When PbGeO3/NaSbO3 on NaSbO3(001) is calculated with a dielectric-dependent hybrid with spin–orbit coupling, the hole barrier from the first layer into the second is 1.77 eV, the calculated first layer's gap is 0.827 eV and the calculated second layer's gap is 3.82 eV. We ran a dielectric-dependent hybrid with spin–orbit coupling on NaSbO3/Ba0.5Sr0.5Ti0.25Ge0.75O3 (substrate: SrTiO3(001)) and found that its hole barrier from the first layer into the second is -1.02 eV, its calculated first layer's gap is 3.31 eV and its calculated second layer's gap is 3.74 eV. As measured, the interface of Ge with CdS has a valence band offset of 1.75 eV (Ge's edge is the higher). We ran HSE06 with spin–orbit coupling on Ge/CdS (substrate: In0.3125Ga0.6875As(110)) and found that its hole barrier from the first layer into the second is 1.96 eV, its calculated first layer's gap is 0.218 eV and its calculated second layer's gap is 2.10 eV. We ran a dielectric-dependent hybrid with spin–orbit coupling on BiLuO3/CaSnO3 (substrate: LaScO3(001)) and found that its hole barrier from the first layer into the second is 1.78 eV, its calculated first layer's gap is 3.56 eV and its calculated second layer's gap is 4.53 eV. When In0.25Ga0.75N/Al0.8125Ga0.1875N (substrate: GaN(0001)) is calculated with HSE06 with spin–orbit coupling (remark: this method failed a lab check: barrier for holes), the hole barrier from the first layer into the second is 0.699 eV. We ran HSE06 with spin–orbit coupling on Ge/ZnSe0.375Te0.625 (substrate: In0.3125Al0.25Ga0.4375As(110)) and found that its hole barrier from the first layer into the second is 0.885 eV and its calculated first layer's gap is 0.201 eV. When Al0.6875Ga0.3125N/AlN on In0.0625Al0.9375N(0001) is calculated with HSE06 with spin–orbit coupling (remark: this method failed a lab check: barrier for holes), the hole barrier from the first layer into the second is 0.146 eV. We ran a dielectric-dependent hybrid with spin–orbit coupling on β-In0.25Ga1.75O3/β-Al1.25In0.5Ga0.25O3 (substrate: β-Al0.25In0.25Ga1.5O3(010)) (remark: this method failed a lab check: barrier for holes) and found that its hole barrier from the first layer into the second is 0.102 eV. When β-Al1.25In0.25Ga0.5O3/β-Al1.5Ga0.5O3 (substrate: β-Al0.5Ga1.5O3(010)) is calculated with a dielectric-dependent hybrid with spin–orbit coupling (remark: this method failed a lab check: barrier for holes), the hole barrier from the first layer into the second is 0.00604 eV. We ran HSE06 with spin–orbit coupling on Si0.125Ge0.875/Al0.75Ga0.25As (substrate: GaAs(110)) and found that its hole barrier from the first layer into the second is 1.02 eV, its calculated first layer's gap is 0.764 eV and its calculated second layer's gap is 1.95 eV. We ran HSE06 with spin–orbit coupling on In0.125Ga0.875N/In0.375Ga0.625N on In0.375Ga0.625N(0001) (remark: this method failed a lab check: barrier for holes) and found that its hole barrier from the first layer into the second is -0.103 eV. We ran HSE06 with spin–orbit coupling on Ge/In0.125Ga0.875As (substrate: GaAs(110)) and found that its hole barrier from the first layer into the second is 0.499 eV, its calculated first layer's gap is 0.711 eV and its calculated second layer's gap is 1.11 eV. We ran HSE06 with spin–orbit coupling on Si0.03125Ge0.96875/GaAs0.75Sb0.25 (substrate: Ge(110)) and found that its hole barrier from the first layer into the second is 0.180 eV, its calculated first layer's gap is 0.724 eV and its calculated second layer's gap is 0.961 eV. When GaAs/ZnSe0.375Te0.625 (substrate: In0.3125Ga0.6875As(110)) is calculated with HSE06 with spin–orbit coupling, the hole barrier from the first layer into the second is 0.235 eV, the calculated first layer's gap is 0.852 eV and the calculated second layer's gap is 1.84 eV. When Ca0.5Pb0.5GeO3/NaSbO3 (substrate: LSAT(001)) is calculated with a dielectric-dependent hybrid with spin–orbit coupling, the hole barrier from the first layer into the second is 1.88 eV, the calculated first layer's gap is 1.82 eV and the calculated second layer's gap is 3.63 eV. When In0.375Ga0.625N/GaN (substrate: In0.125Ga0.875N(10−10)) is calculated with HSE06 with spin–orbit coupling (remark: this method failed a lab check: barrier for holes), the hole barrier from the first layer into the second is 0.239 eV.